Computed values

compound, case, functional, remark, result
interstitial O at the coincidence interface of B20 CoSi(001) with O-terminated α-quartz SiO2(0001), "one solute atom per 1.54 nm², with SiO2 strained 2.9% and 1.8% to fit a 8:7 surface-cell match at 0° rotation", r²SCAN, "not checked against measurements; an idealized interface, with no sites tried inside the SiO2; the partner has distorted; may not be fully relaxed; the host has moments that may be an artifact; the interface was relaxed in a higher electronic state", "segregation energy for the energetically preferred site, interstitial solute in bulk CoSi as reference (negative = stable segregation) -4.14 eV"
interstitial N at the coincidence interface of B20 CoSi(001) with bcc Ta(110), "A = 1.15 nm² per solute, coincidence lattice of 6:15 surface meshes, azimuthal rotation 1°, Ta strained by 2.7% and -3.2%", RPBE, "not checked against measurements; an idealized interface, with no sites tried inside the Ta; the interface was relaxed in a higher electronic state", "segregation energy for the energetically preferred site, interstitial solute in bulk CoSi as reference (negative = stable segregation) -4.91 eV"
interstitial O at the coincidence interface of B20 CoSi(001) with two sheets of graphene, "1 solute per 0.77 nm², 4:15 surface-cell coincidence, twist 15°, graphene strain 0.8% and -3%", rev-vdW-DF2, "not checked against measurements; an idealized interface, with no sites tried inside the graphene; the interface was relaxed in a higher electronic state", "segregation energy for the energetically preferred site, interstitial solute in bulk CoSi as reference (negative = stable segregation) -3.44 eV"
interstitial F at the coincidence interface of B20 CoSi(001) with Ta-terminated WC-type TaN(0001), "most stable interstitial site, one solute atom per 1.54 nm², matched at 8:21 surface cells, rotated by 0°, TaN strained by -0.5% and -1.5%", r²SCAN, "not checked against measurements; an idealized interface, with no sites tried inside the TaN; may not be fully relaxed; the host has moments that may be an artifact; the interface was relaxed in a higher electronic state", ΔE for moving the solute from an interstitial site in bulk CoSi to the segregation site (negative = downhill) -4.18 eV